First-principles data

We ran DFT-r2SCAN on CsRb(N3)2 in I422 and found that its atomic volume is 20.4 Å³/atom.

When monoclinic Au2PbRb2 in #15 is calculated with DFT-r2SCAN, the atomic volume is 33.3 Å³/atom.

We ran DFT-r2SCAN on tetragonal ordered PtSe0.5S0.5 in #115 and found that its atomic volume is 20.1 Å³/atom.

We ran DFT-r2SCAN on orthorhombic ordered Hg0.5Zn0.5S in #26 and found that its atomic volume is 22.6 Å³/atom.

When monoclinic Ca3Ni4Zn2 in #12 is calculated with DFT-r2SCAN, the atomic volume is 18.3 Å³/atom.

When Mg4Ag2Ga3 in C2/m is calculated with DFT-r2SCAN, the atomic volume is 18.2 Å³/atom.

We ran r2SCAN+rVV10 on orthorhombic BNa2RbS3 in #59 and found that its atomic volume is 24.0 Å³/atom.

We ran DFT-r2SCAN on tetragonal MnNiSi2Zr in #119 and found that its atomic volume is 14.3 Å³/atom.